Crystal & Symmetry & Case & Method & Remark & Result \\
\hline
electron-attachment-induced fragmentation of vapor-phase POBr2 into POBr⁻ and neutral Br & - & - & PBE0-D3(BJ)//ωB97X-D3(BJ) & not checked against measurements & thermochemical reaction threshold ΔE(0 K) -0.29 eV \\
amorphous Al2O3 with 7.2 OH/nm² & - & full inhibitor layer of butylamine (bound by BuNH2 + OH* → C4H10N* + H2O), 1.11 nm² surface unit cell, packing density 3.6 molecules/nm² & r²SCAN+rVV10 & this method missed its lab check on layers' densities and losses; one patch of a glass that a learned potential made; some protons have moved; the full layer is unfavourable at 200 °C and 100 Pa; the slab has a lower form & mean reaction energy per molecule 0.06 eV; ΔE for re-adding the most weakly bound molecule to the layer 0.32 eV \\
Si-terminated TaSi2(10-12) slab with adsorbed cyclo[CH2CH2CHCHCH] & - & - & optB88-vdW//rev-vdW-DF2 & the same calculation in rev-vdW-DF2 missed its lab check & formation energy (reference species: CH4(g), H2(g)) 4.17 eV \\
V_O with 2 added H near the a-Al2O3/a-InGa3Zn2O8 interface & - & at a depth of 0.8 Å in amorphous InGa3Zn2O8 from interface 2 & HSE06 & one site in one model; a lower structure may be missing; the passivant doesn't stay bonded at the defect; not checked against measurements & passivation energy gain relative to 2 free H atoms (positive = bound), for the Fermi level at EV in a-InGa3Zn2O8 10.90 eV; energy required to remove 2 H as free atoms, with EF at the mid-gap of amorphous InGa3Zn2O8 8.04 eV; E_bind(2 H) referenced to free atoms, positive for binding, at EF = EC of a-InGa3Zn2O8 5.18 eV \\
polar orthorhombic (Pca21) Hf0.5Zr0.5O2 with Sc on 6.25% of the cation sites and compensating vacancies on 1.56% of the O sites & - & (111) film at -1% biaxial strain, one quasi-random Hf15Zr15Sc2O63 cell & r2SCAN & not checked against measurements & theoretical band-gap energy (counting any defect levels) 4.0 eV \\
solid Sc(iPr-guan)3 & - & molecular solid crystallizing in P-1, primitive cell containing 2 formula units & PBE0-D4//rev-vdW-DF2 & the same calculation in rev-vdW-DF2 missed its lab check on differences between like compounds & static-lattice sublimation energy 120.5 kJ mol⁻¹; latent heat of sublimation at 298 K 117.1 kJ mol⁻¹; van der Waals (D4) contribution to the static-lattice sublimation energy 149.5 kJ mol⁻¹ \\
sandwich of non-crystalline HfO2 between TiN(001) slabs (oxygen content raised by 5.2 atoms per nm²) & - & N atom (bonded to 1 C at 1.37 Å, 2 Ti at 2.00 to 2.14 Å and 1 Hf at 2.44 Å; bonded to the added C; 1.2 Å outside the electrode's outer plane) at C on O's site (in the electrode's outer plane) in a stack & r²SCAN ΔSCF & atoms' shifts narrowly missed their lab check; one small model of the interface; the stack has a lower, rebuilt form; includes a wider rearrangement of the stack; atoms move off their sites & nitrogen 1s photoelectron binding energy Eb below the Fermi level, calibrated to one experimental reference line 396.86 eV; ΔBE of N 1s (reference: mean line inside the electrode, defect absent) -0.42 eV \\
monoclinic hafnium(IV) oxide & P21/c, No. 14 & substitutional Sn impurity at the Hf site (SnHf), neutral point defects, number density 1·10²⁰ cm⁻³ & HSE06 (partly with r²SCAN force constants) + T-matrix and Boltzmann transport & the same calculation in r2SCAN missed its lab check; the host's anharmonic force constants fit less well than usual & average phonon-defect relaxation rate 1/τ at 1.5 THz, force-constant change only 2.0 ns⁻¹; average phonon-defect relaxation rate 1/τ at 2 THz, force-constant change only 9.5 ns⁻¹; average phonon-defect relaxation rate 1/τ at 3 THz, force-constant change only 21 ns⁻¹; average phonon-defect relaxation rate 1/τ at 4 THz, force-constant change only 14 ns⁻¹; average phonon-defect relaxation rate 1/τ at 6 THz, force-constant change only 12 ns⁻¹; average phonon-defect relaxation rate 1/τ at 8 THz, force-constant change only 25 ns⁻¹ \\
rhombohedral-stacked WSe2 bilayer in the AbA BcB configuration & - & 1 GPa pressure applied perpendicular to the layers, first letter is the lowest site, anion sites in capitals & rev-vdW-DF2 & not checked against measurements & energy of the valence band top measured from the vacuum level above -5.187 eV; EC − E_vac,top -3.918 eV \\
dehydrated a-SiO2 surface carrying free OH groups (1.4 per nm²) alongside strained, exposed Si atoms & - & C atom (in C7H5CoO2; bonded to H, 2 C and Co; one of 5 alike) of reacted CoCp(CO)2 (inserted into a surface Si-O bond), at a coverage of 0.69/nm² & r²SCAN+rVV10 & one small patch, and a learned potential made the glass; the surface is metastable, as it has a lower form; other products may be lower & interatomic distance between bonded C and H atoms 1.08 Å; d_min(C–C) 1.41 Å; longest C–C bond 1.43 Å; interatomic distance between bonded C and Co atoms 2.09 Å; Δz above the uppermost heavy atom of the adsorbate-free surface 1.4 Å \\
diamond cubic elemental silicon & - & Hf interstitial (Hf_i), +1 charge state, S = 3/2, nearly tetrahedral (Td) symmetry & HSE06 & - & total spin-up minus spin-down population of the Hf atoms 0.81 electrons; total spin-up minus spin-down population of the Si atoms 2.19 electrons \\
aqueous C4H15N3²⁺ & - & singlet, protonated at amine N ×2; ligand, in any protonation state: diethylenetriamine & ωB97M-V/SMD//B3LYP-D4 with no outer waters & - & HOMO energy -9.457 eV; LUMO energy (may be a diffuse state) 1.012 eV; ΔE_solv (continuum model) -878.9 kJ mol⁻¹; μ about the COM 8.79 D \\
the aqueous equilibrium [TaCl(OH)4(H2O)] ⇌ [TaOCl(OH)3(H2O)]⁻ + H⁺ & - & - & ωB97M-V/C-PCM//B3LYP-D4 with no outer waters and a literature proton hydration energy & the same calculation in ωB97M-V/SMD missed its lab check & acid ionization constant (pK_a) at 25 °C 3.0 \\
tetragonal polymorph of ZrO2 (P42/nmc) with germanium replacing 6.25% of the host cations & - & film constrained in plane to the (001) net of the polar phase, biaxially strained by -1%, own lowest-energy orientation, alloy modeled by one Zr30Ge2O64 SQS & r²SCAN+rVV10 & - & cell volume per cation 33.31 Å^3; mean of the two in-plane normal stresses (positive in tension) -2.4 GPa \\
wurtzite GaN & P63mc & Ge on N's site, net spin 2 μB at charge +1 and 1 μB at charge 0 & HSE06 + one-dimensional multiphonon theory & from an extrapolated curve; other routes probably dominate; depends on where the coupling is taken; such values missed their lab check badly, and real capture can be far faster & direct non-radiative multiphonon capture cross-section for electrons at 300 K, defect initially in charge state +1 3e-23 cm²; direct non-radiative multiphonon capture cross-section for electrons at 150 K, defect initially in charge state +1 6.8e-24 cm²; direct non-radiative multiphonon capture cross-section for electrons at 450 K, defect initially in charge state +1 2e-22 cm²; electron trapping coefficient at 300 K via direct multiphonon emission, trap charge state +1 prior to capture 7.9e-16 cm³/s; activation energy of the electron capture cross-section near 300 K, charge state +1 0.10 eV \\
reaction IrCp(CO)2* → Ir(CO)2* + (Cp)* on Si-terminated IrSi(011) (axes b < a < c) & - & - & RPBE//rev-vdW-DF2 & this method puts whole depositions too far uphill & surface reaction energy ΔE, each adsorbate in its own cell -1.27 eV \\
adlayer of Cp on Si-terminated hexagonal MoSi2(10-11) & - & A = 1.78 nm² & RPBE//rev-vdW-DF2 & not checked against measurements; lies above a mixture of thinner and denser layers in rev-vdW-DF2 & adlayer formation energy per adsorbate at 1.1/nm², with gaseous CH4 and H2 as reference states 7.14 eV \\
amorphous InGaZnO4 (cooled at 3 K/ps) & - & H atom (neighbours Zn at 1.73 Å (which has 3 O), In at 1.80 Å (4 O); nearest O at 2.49 and 2.54 Å) at interstitial H (charge -1; as H on metal; nearest metals Zn at 1.7 Å, In at 1.8 Å, In at 2.8 Å, Ga at 3.3 Å and Zn at 3.5 Å) & HSE06 on r²SCAN geometries & such values missed their lab check, which had only other elements; a learned potential made the glass; usually not the lowest form at this charge & ²H NMR quadrupolar coupling parameter C_Q 0.061 MHz; EFG asymmetry parameter η 0.53 \\
the gas-phase dissociation SiCl2(C2H4) → SiCl2 + C2H4 & - & - & B2GP-PLYP-D3(BJ)//ωB97X-D3(BJ) & not checked against measurements & dissociation energy at 0 K 0.94 eV \\
H2* → 2 H* on C2H5-precovered Ru(10-15) (5.9 C2H5/nm²) & - & A = 1.35 nm² & harmonic transition-state theory on optB88-vdW//rev-vdW-DF2 & the same calculation in rev-vdW-DF2 missed its lab check on clean surfaces' barriers; the barrier may be too high, as the path starts above the reactants' lowest state; counts from the reactant's rearranged layer; the top may be too high, as its layer is in a higher form than the reactant's; the search may have missed a lower arrangement of the layer & log10 γ (reaction probability per gas-phase collision with the surface, no blocking by the layer, 300 °C) -4.3 \\
(11-20) 180° domain wall in wurtzite LiI & - & armchair IDB, -3% biaxial strain in the c-plane & HSE06 on r²SCAN+rVV10 geometries & not checked against measurements & DW energy 33.5 mJ/m²; DW migration barrier (whole wall, one step) 36.9 mJ/m² \\
scission by HF(aq) with H3PO4(aq) of the Si–N bond in the Si(NH2)3-NHSiH3 cluster model of SiN_x & - & with 3 extra water molecules treated explicitly, 1 mol L⁻¹ preassembled etchant, via an associative pathway & ωB97M-V/SMD//B3LYP-D4 & this method missed its lab check; the change with temperature is unreliable; probably overstates the barrier, as another protonated group would leave first; ωB97M-V's Si-N barriers are far below those from measured etch rates & overall free-energy barrier ΔG‡ (80 °C, largest climb from the reactants or any earlier minimum, even an off-pathway one) 98.1 kJ mol⁻¹; log10 of the reaction rate per bond in 1/s from the Eyring equation at 80 °C with the preassociated etchant complex at 1 M -1.6; overall free-energy barrier ΔG‡ (160 °C, largest climb from the reactants or any earlier minimum, even an off-pathway one) 97.6 kJ mol⁻¹; log10 of the reaction rate per bond in 1/s from the Eyring equation at 160 °C with the preassociated etchant complex at 1 M 1.2 \\
ZnO (P63mc) with Sn on 6.25% of the Zn sites (2.6×10²¹ cm⁻³) & - & periodic array of neutral dopants, at the undoped r2SCAN lattice, no spin-orbit coupling & LAK on r²SCAN geometries & not checked against measurements & theoretical mean height above the valence band edge of the impurity band in the forbidden gap 1.24 eV; theoretical lower edge of the in-gap impurity band relative to the VBM 0.41 eV; theoretical maximum energy of the in-gap impurity band (IB), referenced to Ev 1.50 eV; fractional occupancy f of the in-gap impurity band 100 %; Sn contribution to the impurity band in the band gap 26 %; contribution from the neighbours of Sn to the impurity band in the band gap 50 % \\
solid Ru(C5H4Br)(C5H5) (C5H4Br has SMILES Brc1ccc[cH-]1) & - & molecular solid crystallizing in P21/m, primitive cell containing 2 formula units & r²SCAN+rVV10//rev-vdW-DF2 & the same calculation in rev-vdW-DF2 missed its lab check on differences between like compounds & static-lattice sublimation energy 103.5 kJ mol⁻¹; latent heat of sublimation at 298 K 98.2 kJ mol⁻¹ \\